Task: estimate the AMSET without the carriers' screening of phonons (r2SCAN's bands fitted to HSE06's, with spin-orbit coupling) result for InAsSe [Pnma, #62].
Answer: peak n-type thermoelectric power factor S²σ at 600 K along the most favorable axis, from AMSET 26.6 μW/(cm K²), electron conductivity σ$_{n}$ at 600 K (10¹⁹ electrons/cm³, AMSET) 179 S/cm and AMSET carrier mobility at an n-type doping level of 10¹⁹ cm⁻³ and T = 600 K 111 cm²/Vs